Calculated properties

crystal  space group  method  result
hexagonal Zr$_{3}$Co$_{2}$RhGa$_{3}$  P$\bar{6}$2m  DFT (r2SCAN)  unscreened plasma energy of free electrons 2.75 eV; least unscreened plasma energy over polarisations 2.31 eV; lowest plasmon 17.08 eV; sunlight absorbed by an opaque piece 48 %; daylight through a 10 nm film 16 %; width of hyperbolic range 0.00 eV
cubic Ti$_{3}$VN$_{4}$  Pm$\bar{3}$m  DFT (r2SCAN)  field gradient Vzz (Ti) -0.87 ×10²¹ V/m²; field gradient's asymmetry (Ti) 0.00; quadrupole coupling size (Ti) 5.18 MHz; highest NQR line (Ti) 1.11 MHz; field gradient Vzz (V) 0.00 ×10²¹ V/m²